DFT results

When Heusler TiRu2Sn is calculated with HSE06 hybrid DFT, the calculated Eg is 0.7 eV. When tetragonal tungsten trioxide (space group P-42_1m, tetragonal) (biaxial ε∥ = -0.75%, (001) plane) is calculated with r2SCAN meta-GGA, the softest optical mode frequency at q = 0 (negative if unstable) is -79.36 cm^-1. When SrCu2Si (space group P63/mmc) (on the lattice of CaCu2Si) is calculated with DFT (PBEsol), the electrical resistivity at 300 K is 13 micro-ohm cm. When cubic TaPtCuZn (space group F-43m, cubic) is calculated with rSCAN (remark: doubtful: it includes the strain energy of another functional's geometry), the E_form is -0.3 eV/atom. When Zr4InO2S (space group P-6m2) is calculated with mBEEF (remark: doubtful: it includes the strain energy of another functional's geometry), the E_form is -1.7 eV/atom. When monoclinic In5GaAs2P4 (space group C2, monoclinic) is calculated with PET-OMAD-S (machine-learned potential), the E_form is -0.2 eV/atom. When TiCo3B (space group Pm-3m) (on the lattice of ZrCo3B) is calculated with MACE-MPA-0 (machine-learned potential), the softest optical mode frequency at q = 0 (negative if unstable) is 124.7 cm^-1. We ran DFT (PBEsol) on monoclinic K2YBiS4 (space group P2/m, monoclinic) and found that its electron effective mass is 0.40 m_0. When hexagonal NbRuSi (space group P-6m2, hexagonal) (biaxial ε∥ = +2%, (10-10) plane) is calculated with DFT (PBEsol) (remark: without LO-TO splitting), the maximum zone-center phonon frequency (no LO-TO splitting) is 377 cm^-1. When SnTi2S2Se4 (space group C2) is calculated with rVV10, the calculated Eg is 0.0 eV. When tetragonal ordered PbS0.25Se0.75 (space group P4/mmm, tetragonal) is calculated with WC, the calculated minimum direct band gap is 0.230 eV. When cubic Ba2AuP (space group Fm-3m, cubic) (biaxial ε∥ = +0.75%, (111) plane) is calculated with MACE-MPA-0 (machine-learned potential), the energy difference ΔE with respect to the unstrained lattice is 0.538 meV per atom and the average of the two in-plane principal stresses (tension taken as positive) is 0.360 GPa. When tetragonal ZrHfSn (space group P4/nmm, tetragonal) is calculated with HSE06 hybrid DFT, the calculated Eg is 0.0 eV. We ran PET-MAD-S 1.6 (machine-learned potential) on rhombohedral MgLaNS (space group R3m, rhombohedral) (remark: without LO-TO splitting) and found that its maximum zone-center phonon frequency (no LO-TO splitting) is 430 cm^-1. We ran PET-OMAD-S (machine-learned potential) on orthorhombic ordered Si0.5Sn0.5 (space group Pmma, orthorhombic) (biaxial ε∥ = +1.2%, (001) plane) and found that its energy difference ΔE with respect to the unstrained lattice is 1.771 meV per atom and its average of the two in-plane principal stresses (tension taken as positive) is 0.866 GPa. When monoclinic CaAs2 (space group P2_1/m, monoclinic) is calculated with HSEsol (remark: doubtful: the k-points may have missed a band edge, or a crossing of bands), the calculated Eg is 0.2 eV.